r2SCAN gives the (110) surface of LaYRuCu [F-43m] (7.3 Å film) an electron work function of 3.17 eV.
r²SCAN+SOC gives the (1 0 0) surface of Cu5Ge [C2/m] (d_slab = 11.4 Å) an electron work function of 4.20 eV.
PBEsol+D3(BJ) gives the (1 0 0) surface of Mg4ZnIn5 [P-1] (d_slab = 10.1 Å) an electron work function of 3.77 eV.
PBEsol predicts that a (001) surface slab of YAl (about 11 Å thick, with silicon in place of the outermost aluminum) has an electron work function of 3.04 eV.
HSE03 predicts that the (110) surface of ScTi4In5 [P4/mmm] (8.5 Å film) has an electron work function of 3.94 eV.
r²SCAN+SOC predicts that the (0 0 1) surface of Pd6Au5In [Immm] (d_slab = 6.2 Å) (remark: doubtful: the k-mesh, or the interpolation on it, may be too coarse) has an electron work function of 5.14 eV.
PBEsol predicts that the (1 0 0) surface of MnAg3Se4 [I-42m] (d_slab = 14.6 Å) has an electron work function of 5.33 eV.
HISS predicts that the (1 0 0) surface of RhPdAs [P4/nmm] (d_slab = 9.6 Å) has an electron work function of 4.91 eV.
r2SCAN predicts that the (10-10) surface of Zr3MnAl3Si2 [P-62m] (d_slab = 11.4 Å) has an electron work function of 3.66 eV.
vdW-DF3-opt2 gives a (11-20) surface slab of Hf3TiP4 (about 7 Å thick, with antimony in place of the outermost phosphorus) an electron work function of 4.51 eV.
r²SCAN+D3(BJ)-ATM+SOC predicts that the (1 0 0) surface of Y5Bi4Se [I4/m] (d_slab = 9.7 Å) has an electron work function of 3.47 eV.
PBEsol predicts that the (0 1 0) surface of AuAg4Al [Cmmm] (d_slab = 12.5 Å) (remark: doubtful) has an electron work function of 4.45 eV.
HSE06 predicts that the (0 1 0) surface of PtSn4-type IrSn4 (d_slab = 17.2 Å) has an electron work function of 4.48 eV.
HSE06 predicts that the (1 1 1) surface of L12 Mn3Sb (d_slab = 4.3 Å) has an electron work function of 3.93 eV.
r2SCAN gives the (0 0 1) surface of Cs4CaF5 [I4/m] (d_slab = 4.5 Å) an electron work function of 1.74 eV.
r2SCAN predicts that the (0 0 1) surface of Y5AuTe4 [I4/m] (d_slab = 9.1 Å) has an electron work function of 3.18 eV.